First-principles data

formula & symmetry & functional & result \\
\hline
orthorhombic Mg$_2$Ga$_6$Sn & No. 44 & r2SCAN & EFG V$_{zz}$ (Sn) 3.71 ×10²¹ V/m²; EFG asymmetry (Sn) 0.14 \\
cubic Ce$_2$Rh$_6$P & No. 225 & r2SCAN & average Bader volume of Ce 17.3 Å3; average Bader volume of Rh 17.2 Å3; average Bader volume of P 11.0 Å3 \\
LaPtAu & Imm2 & r2SCAN & interband ε$_2$ at 0.5 eV 71; interband ε$_2$ at 0.75 eV 38; interband ε$_2$ at 1 eV 22; interband ε$_2$ at 1.25 eV 16; interband ε$_2$ at 1.5 eV 14; interband ε$_2$ at 2 eV 12 \\
trigonal thallium nitrite & No. 152 & r2SCAN & theoretical E$_g$ (direct) 1.92 eV; theoretical SOC-corrected band gap 1.79 eV \\
Cu2AgAu2Al2 & C2/m & r2SCAN & DOS(E$_F$) 0.24 per eV per atom \\
tetragonal TaMnPt$_2$ & No. 139 & r2SCAN & NN Pt–Pt separation 2.78 Å; d$_{NN}$(Ta–Mn) 2.78 Å \\
rhombohedral ScMg$_2$Au$_4$Zn & No. 166 & r2SCAN & Sc 3d electron count per atom (filled states) 2.0; centre of gravity of the occupied Sc 3d states with respect to the Fermi energy -2.65 eV; Au 5d electron count per atom (filled states) 9.7; centre of gravity of the occupied Au 5d states with respect to the Fermi energy -5.11 eV; Zn 3d electron count per atom (filled states) 10; centre of gravity of the occupied Zn 3d states with respect to the Fermi energy -7.70 eV \\
orthorhombic ScPtGaSi & No. 36 & r2SCAN & interband ε$_2$ at 0.5 eV 22; interband ε$_2$ at 0.75 eV 20; interband ε$_2$ at 1 eV 20; interband ε$_2$ at 1.25 eV 24; interband ε$_2$ at 1.5 eV 28; interband ε$_2$ at 2 eV 23 \\